LuInCl6 (space group C2/m) by HSEsol (remark: doubtful: it includes the strain energy of another functional's geometry) -> energy relative to the C2/c order 2.517 meV/atom
ordered In0.4Al0.6As0.8Sb0.2 (space group Imm2) by MS1 -> formation energy -0.4 eV per atom